According to r2SCAN, a free-standing (110) nanofilm (thickness 2.95 nm) of AlRu (Pm-3m) (14 layers of atoms, upper face decorated with ordered oxygen adatoms (7.9 nm⁻²), J ∥ [001], T = 300 K, decomposed by projected weight in spheres around the atoms) (remark: magnetic here, unlike the bulk, perhaps spuriously; functionals differ widely on its moments) has a fraction of the ballistic conductance carried by surface states (more than 75% of their weight within 5 Å of the surface) of 3 %.
According to r2SCAN, a free-standing (110) nanofilm (thickness 2.9 nm) of Mo (Im-3m) (13 layers of atoms, upper face decorated with ordered nitrogen adatoms (7.1 nm⁻²), J ∥ [1-1-1], T = 300 K, decomposed by projected weight in spheres around the atoms) has a fraction of the ballistic conductance carried by surface states (more than 75% of their weight within 5 Å of the surface) of 14 %.
At the r2SCAN level, a free-standing (110) nanofilm (thickness 3.04 nm) of AlNi (Pm-3m) (15-layer slab at 300 K, current in the [001] direction, from site projections within atomic spheres) shows a fraction of the ballistic conductance carried by surface states (more than 75% of their weight within 5 Å of the surface) of 5 %.
According to r2SCAN, a free-standing (110) nanofilm (thickness 2.83 nm) of Al2Cu (I4/mcm) (atomic layers: 27, termination: Al on Cu (both surfaces), as-cut outer layer spacing: 0.77 Å, temperature: 300 K, current direction: [001], projection: atomic spheres) has a fraction of the ballistic conductance carried by surface states (more than 75% of their weight within 5 Å of the surface) of 4 %.